At the OFR2 level, magnesium on the molybdenum site (MgMo) in beta-MoB$_{2}$ (1 in 8) shows a density of states within about 0.4 eV of the Fermi energy of 0.234 states/eV per atom.